Calculations on Pt₂TiSc (No. 123) with r2SCAN meta-GGA yield a basal-plane ρλ of 7.481 10⁻¹⁶ Ω m² and a (ρλ)_c of 27.35 10⁻¹⁶ Ω m².